crystal  symmetry  case  functional  remark  result
low quartz (O<sub>2</sub>Si)  -  Zr<sub>Si</sub>–V<sub>O</sub> center, charge -1, spin 1/2, about C1 symmetry, nucleus: Zr with 3 O at 1.98 to 2.01 Å, part of the defect and with the most spin  PBEsol on HSE06 geometries  -  spin density integrated over the atom's Voronoi cell 0.585 electrons
CO on Ru(10-15)  -  slab area 1.35 × 10⁻¹⁴ cm² per cell  rev-vdW-DF2  -  mean adsorption energy per adsorbate at 0.7 per nm² (negative values mean binding) -2.17 eV; mean adsorption energy per adsorbate at 3.0 per nm² (negative values mean binding) -2.06 eV; mean adsorption energy per adsorbate at 5.9 per nm² (negative values mean binding) -2.03 eV; mean adsorption energy per adsorbate at 8.9 per nm² (negative values mean binding) -1.99 eV; mean adsorption energy per adsorbate at 11.8 per nm² (negative values mean binding) -1.83 eV; mean adsorption energy per adsorbate at 14.8 per nm² (negative values mean binding) -1.57 eV
Ti substituting for one Mo atom at a depth of 1.1 Å in Si-terminated tetragonal MoSi<sub>2</sub>(112)  -  -  RPBE on rescaled rev-vdW-DF2 geometries  the same calculation in rev-vdW-DF2 missed its lab check on pure metals  substitutional energy of Ti at the Mo site (μ_Ti and μ_Mo from the pure solids) 0.05 eV; energy of segregation from the corresponding site 5.0 Å deep to this site (negative if favorable) -0.42 eV
the gas-phase reaction SiCl3(NMe2) → SiHCl3 + MeN=CH2  -  -  ωB97M-V//PBE0-D3(BJ)  not checked against measurements  reaction enthalpy change, ΔH<sub>rxn</sub> (298 K) 169.4 kJ mol⁻¹; Gibbs free energy of reaction at 298 K and 1 bar 121 kJ mol⁻¹; Gibbs free energy of reaction at 500 K and 1 bar 87 kJ mol⁻¹; Gibbs free energy of reaction at 700 K and 1 bar 53 kJ mol⁻¹
interstitial O in amorphous InGaZnO4 of low density (4.75 g/cm³)  -  at a site where it rests at charge 0 as a peroxide ion, with O bonded to In at 2.17 Å, In at 2.25 Å, and O bonded to Zn at 2.09 Å, In at 2.16 Å  DD-PBE0  a learned potential made the glass; not checked against measurements, and a related check on crystals missed; one site in one model; includes a lasting rearrangement of the glass  (0/2-) CTL below the CBM 1.59 eV; (0/2-) CTL above the VBM 2.72 eV
Mo3Al  Pm-3n  O trapped at a vacancy of Al  DFT (r2SCAN)  not checked against measurements  log₁₀(N<sub>vac</sub>/N<sub>host</sub>) for a trapped O fraction of 0.5 at T = 100 °C -24.0; log₁₀(N<sub>vac</sub>/N<sub>host</sub>) for a trapped O fraction of 0.5 at T = 400 °C -13.4; log₁₀(N<sub>vac</sub>/N<sub>host</sub>) for a trapped O fraction of 0.5 at T = 800 °C -8.4
[Pb(NH<sub>2</sub>OH)(OH)(H<sub>2</sub>O)<sub>2</sub>]⁺ dissolved in water  -  seesaw, singlet, ligand bound by 1 amine N, protonated at O on N; ligand, in any protonation state: hydroxylamine  B3LYP-D4/C-PCM with 12 explicit outer waters  -  avg. d(Pb–N_amine) 2.565 Å; Pb–O(H) bond length (avg.) 2.294 Å; average Pb–O<sub>w</sub> bond distance 2.603 Å; number of H-bonds donated to outer-shell waters 6; number of H-bonds accepted from outer-shell waters 4
amorphous Al2O3 with 7.2 OH per nm²  -  reaction O-H* + Hf(NMe2)4 → O-Hf(NMe2)3* + HNMe2 (Hf(NMe2)4 = tetrakis(dimethylamido)hafnium) at a full inhibitor layer of (dimethylamino)trimethylsilane (bound by SiMe3(NMe2) + H* → SiC3H9* + C2H7N; 2.7 per nm²), less one molecule per cell,, 1.11 nm² cell  HSE06-D3(BJ)//r²SCAN+rVV10  not checked against measurements; one patch of a glass that a learned potential made; the slab has a lower form  TS energy relative to separated reactants -0.77 eV; activation barrier from the adsorbed state 0.37 eV; E(adsorbed products) − E(separated reactants) -1.45 eV; reaction energy including product desorption, relative to the separated reactants -1.54 eV
In<sub>2</sub>O<sub>3</sub>:Si (Ia-3, 6.25% of In sites, [Si] = 1.9×10²¹ cm⁻³)  -  periodically repeated neutral dopants, site with 6 O neighbors and point symmetry -3, r2SCAN lattice constants of the pristine host, no SOC  HSE06 on r²SCAN geometries  not checked against measurements; another form is close in energy, and other methods may prefer it  electron Fermi energy referenced to the conduction band edge 1.748 eV
MoO2(acac)2 adsorbed on Mo(111)  -  acac: acetylacetonate  detailed balance with unit sticking on r²SCAN+rVV10//rev-vdW-DF2  the same calculation in rev-vdW-DF2 missed its lab check on binding energies; some starts fell apart, so it may be short-lived  common logarithm of the desorption rate coefficient k<sub>des</sub> in s⁻¹ at 200 °C -61.1; common logarithm of the desorption rate coefficient k<sub>des</sub> in s⁻¹ at 300 °C -46.5; common logarithm of the desorption rate coefficient k<sub>des</sub> in s⁻¹ at 400 °C -36.3
ring opening of adsorbed cyclo[CCCHCHCHCH] to CCHCHCHCHC* on Rh(111)  -  -  r²SCAN+rVV10//rev-vdW-DF2  not checked against measurements; the slab's lower magnetic state isn't used  ΔE of reaction with adsorbates at infinite separation -0.77 eV
the aqueous oxidation of the Si-H bond of SiH2(GeH3)-H (a cluster model of SiGe) by peracetic acid  -  3 further explicit waters, etchant at 1 mol/L, multistep oxidation  LC-ωPBE-D3(BJ)/SMD//B3LYP-D4  this method missed its lab check; in ωB97M-V/SMD it lies below a neighboring minimum, so is no barrier from that side  Gibbs free energy of the first transition state (Si-O bond formation and 2 H transfers) relative to the separated reactants at 25 °C 88.8 kJ mol⁻¹